DFT results

According to r²SCAN, GaSbO4 (space group I41md) has an E_form of -1.80 eV per atom.

According to r²SCAN, CaCuOBr (space group R-3m) has an E_form of -1.76 eV per atom.

According to r²SCAN, Gd2NH2F (space group P-3m1) has a ρ_calc of 8.48 g/cm^3, an E_hull (compound itself excluded from the hull) of 119 meV atom⁻¹ and a cohesive energy E_c of 4.82 eV per atom.

At the r²SCAN level, Sr4FeSe5 (space group C2/m) shows an average volume per atom of 29.1 Å³/atom.

At the r2SCAN+rVV10 level, Mn2TlAsTe (space group Ama2) shows a net magnetization of 0.00 μB/atom.

At the r²SCAN level, ZrFe2P2 (space group I4/mmm) (no spin) shows an average volume per atom of 12.6 Å³/atom.

At the r²SCAN level, NaV7O8 (space group Fmm2) shows an E_form of -2.27 eV per atom.

At the r²SCAN level, Li3Ag2F12 (space group Cmm2) shows an average volume per atom of 11.7 Å³/atom.

According to r2SCAN+rVV10, Co(IO3)3 (space group P63) has a ρ_calc of 5.54 g/cm^3, an E_hull (compound itself excluded from the hull) of -19 meV atom⁻¹ and a cohesive energy E_c of 3.21 eV per atom.

According to PBEsol+U+V, KCuGaF6 (space group P-421m) (element: Cu) has a mean linear-response U of 9.10 eV, a metal–ligand Hubbard ⟨V⟩ (LR) of 1.17 eV and a PBEsol+U+V d-orbital weight at the VBM of 2 %.

At the r²SCAN level, LaMoAsO (space group P4/nmm) shows an E_form of -1.98 eV per atom.

According to r²SCAN, RhIrCu2Zn4 (space group P4/mmm) has a rigidity modulus of 56 GPa and a Young's modulus E of 153 GPa.

At the r²SCAN level, LiBi(BO3)2 (space group R-3) shows a net magnetization of 0.00 μB/atom.

At the r²SCAN level, GdScTa2B6 (space group Pmn21) shows an E_form of -0.72 eV per atom.

At the r²SCAN level, monoclinic KClO3 (space group P21/m) shows an E_form of -0.81 eV per atom. As measured, it has a formation enthalpy of -93.5 kcal/mol (298 K).

According to r2SCAN fit to orders, Monte Carlo, eskolaite (chromic oxide) (transition: Néel) has a Néel temperature from energy mapping of 267 K. Experimentally, it has a Néel temperature of 310 K (approximate, transition poorly defined).